PBEsol run on hexagonal AlCeH2Ir (space group P63/mmc) finished: lattice constant a = 4.362 Å, lattice constant c = 7.943 Å
r²SCAN run on tetragonal Ba2O6TiZr (space group P4mm) finished: lattice constant a = 5.764 Å, lattice constant c = 4.200 Å
r²SCAN run on Sc3AlN4 (space group Pmmm), In substituting for Sc (site 2 of 2), 1 in 12 finished: lattice constant a = 3.110 Å, lattice constant b = 4.451 Å, lattice constant c = 6.216 Å, mean distance from the doped site to its 6 nearest neighbours = 2.255 Å, change in volume per atom = 0.771 %
r²SCAN run on Nb3As2P (space group Imm2) finished: lattice constant a = 3.428 Å, lattice constant b = 10.22 Å, lattice constant c = 11.67 Å, density = 7.464 g/cm³, mean distance to the nearest neighbour = 2.572 Å, shortest distance between two atoms = 2.539 Å
r²SCAN run on hexagonal Ca3Ga3Ge2Rh (space group P-62m) finished: lattice constant a = 6.900 Å, lattice constant c = 4.366 Å, density = 5.328 g/cm³, mean distance to the nearest neighbour = 2.769 Å, shortest distance between two atoms = 2.696 Å
r²SCAN run on NbIr (space group P4/mmm), Ag substituting for Nb, 1 in 16 finished: lattice constant a = 2.861 Å, lattice constant c = 3.861 Å, mean distance from the doped site to its 12 nearest neighbours = 2.814 Å, change in volume per atom = -0.184 %
r²SCAN run on monoclinic Ge7S2Se3Te2 (space group Cm) finished: lattice constant a = 7.647 Å, lattice constant b = 3.970 Å, lattice constant c = 22.77 Å
r²SCAN run on NaCaVO4 (space group Cmcm), W substituting for V, 1 in 4 finished: lattice constant a = 5.942 Å, lattice constant b = 9.336 Å, lattice constant c = 7.139 Å, mean distance from the doped site to its 4 nearest neighbours = 1.779 Å, change in volume per atom = 2.211 %